DFT results

Formula, System, Theory, Remark, Normalized projection of the VBM onto O atoms, Normalized projection of the VBM onto Pb atoms, Normalized projection of the VBM onto Ti atoms, Titanium character of the conduction-band-edge states, Tantalum character of the conduction-band-edge states, Oxygen character of the conduction-band-edge states
rutile-phase TiO2 containing 1 Pb and 2 Ta in place of Ti atoms per 8 formula units, "lowest-energy configuration found, relaxed to zero stress, space group Cm", r2SCAN+rVV10, not checked against measurements, 0.51, 0.33, 0.14, 0.87, 0.08, 0.05